Simulation summary

crystal; space group; case; theory; remark; result
FeCo2B; Pnma; (010) surface, 6.5 Å film; GGA-PBEsol; -; "density of electronic states g(E) within roughly 0.2 eV on either side of the Fermi level 0.974 states/eV per atom; electron spin polarization in an energy window around EF -56.40 %; maximum local spin moment 2.297 μ_B"
Sr3InO; Pm-3m; neutral O vacancy, 40-atom cell, from the pure elements; MACE-MPA-0 (machine-learned potential); -; formation energy E_f 5.9 eV
Zr4Ti2BSb2; No. 38; -; PET-OMat-S (machine-learned potential); -; formation energy -0.6 eV/atom
Ta-W-Mo compound TaW2Mo2; No. 166; -; vdW-DF-cx; -; density of electronic states g(E) within roughly 0.2 eV on either side of the Fermi level 0.431 states/eV per atom
yttrium gallium silicide (Y2GaSi2); No. 71; (1 0 0) surface plane, film thickness 6.0 Å; HSE06; -; density of electronic states g(E) within roughly 0.2 eV on either side of the Fermi level 0.547 states/eV per atom
cesium nickel hydride (Cs2NiH4); No. 139; (1 0 0) surface plane, film thickness 6.1 Å; MS0; doubtful: it includes the strain energy of another functional's geometry; γ_surf 0.2 J m⁻²
trigonal silver fulminate (AgNCO); No. 148; As substitutional on C (As_C), 1 of 6 replaced; GGA-PBEsol; -; "total magnetic moment per cell 1 μ_B; maximum local spin moment 0.215 μ_B"
Al5B20C2N23; No. 1; widely separated impurity pair; LDA; doubtful: the moment doesn't fit the electron count, so bands are partly filled on this k-mesh; "total magnetic moment per cell 0.973 μ_B; maximum local spin moment 0.249 μ_B"
chromium aluminum fluoride (CrAlF6); No. 163; Hg substitutional on Al (Hg_Al), 1 of 6 replaced; r²SCAN; doubtful; substitutional energy 10.6 eV
Mg-Y-Cu compound Mg2Y2Cu; No. 15; neutral Y vacancy (V_Y), relative to the pure elements, supercell of 30 atoms; MACE-MPA-0 (machine-learned potential); -; formation energy E_f 1.7 eV
Cr (3 1 1); No. 229; film thickness 6.4 Å; GGA-PBEsol; -; density of electronic states g(E) within roughly 0.2 eV on either side of the Fermi level 1.134 states/eV per atom
AuSe6Br2; No. 2; -; r2SCAN+D3(BJ); -; "cell parameter a 4.313 Å; unit-cell edge length b 7.754 Å; c 8.025 Å"
La4AsTe3; No. 166; -; GGA-PBEsol; -; formation energy -1.6 eV/atom
α-cristobalite BeF2; P41212; (001) surface, 6.6 Å film; GGA-PBEsol; -; conduction band minimum below the vacuum level 2.4 eV
magnesium bismuth telluride (MgBi2Te4); -; Sn substitutional on Bi (Sn_Bi) in a sheet, 1 of 8 replaced; GGA-PBEsol; doubtful; work function 5.0 eV
lithium scandium ruthenium oxide (LiSc2RuO6); No. 14; Zr substitutional on Sc (Zr_Sc), 1 of 8 replaced; HSEsol; not the ground state; "calculated HOMO-LUMO gap 1.103 eV; total magnetic moment per cell 11 μ_B; maximum local spin moment 1.786 μ_B"
Nb4B2SnSe; Amm2; -; GGA-PBEsol; doubtful: the average over energy may be far from the value at the Fermi level itself, and can even change the other way; density of electronic states g(E) within roughly 0.4 eV on either side of the Fermi level 0.403 states/eV per atom
Sc-Ir-Ga compound ScIrGa; No. 189; (10-10) surface plane, film thickness 18.2 Å; TASK; -; density of electronic states g(E) within roughly 0.2 eV on either side of the Fermi level 0.542 states/eV per atom
Hf-Rh-Zn compound Hf5Rh4Zn; No. 123; (1 1 0) surface plane, film thickness 9.3 Å; GGA-PBEsol; -; density of electronic states g(E) within roughly 0.2 eV on either side of the Fermi level 0.663 states/eV per atom
Y-Ni-Sn compound Y6NiSn2; No. 189; Pb substitutional on Sn (Pb_Sn), 1 of 6 replaced; vdW-DF2; -; density of electronic states g(E) within roughly 0.4 eV on either side of the Fermi level 1.364 states/eV per atom
cesium lithium cadmium oxide (CsLiCdO2); No. 12; -; HSE06; -; "cell parameter a 11.53 Å; unit-cell edge length b 3.678 Å; c 8.429 Å; mass per unit volume 5.392 g/cm^3; mean nearest-neighbor separation 2.256 Å; lattice parameter β (conventional cell) 101.6 deg"
Pd-Au-Ag compound Pd2Au5Ag2; No. 12; (1 0 0) surface plane, film thickness 8.5 Å; HISS; -; calculated energy gap 0.0 eV
cesium lead bromide (CsPbBr3); No. 63; Cl substitutional on Br (Cl_Br) (4-fold site), 1 of 18 replaced; r2SCAN+rVV10; -; substitutional energy -0.2 eV
lanthanum lutetium aluminum oxide (LaLuAl2O6); No. 44; neutral Lu vacancy (V_Lu), 40 atoms/cell; r²SCAN; -; "calculated largest Eg near the Fermi energy 4.843 eV; calculated HOMO-LUMO gap 0.000 eV"